With ωB97X-D3(BJ), we obtain for the transition structure for forming ReCl4 and CH3Cl from ReCl5 and CH3 by gas-phase abstraction (2S+1 = 4) a Re-Cl distance (breaking bond) of 2.20 Å, a Re-Cl Mayer bond order (breaking bond) of 1.15, a C-Cl distance (forming bond) of 2.55 Å and a C-Cl Mayer bond order (forming bond) of 0.18.